DFT results

[PBE0-D3(BJ)//ωB97X-D3(BJ)] the gas-phase dissociative electron attachment e⁻ + RhBr(CO) → RhBr⁻ + CO (remark: not checked against measurements): Eth (thermochemical, 0 K) = 0.45 eV